Simulation summary

| compound | method | formation energy [eV per atom] |
|---|---|---|
| fergusonite LaNbO<sub>4</sub> | r2SCAN+rVV10 | -3.47 |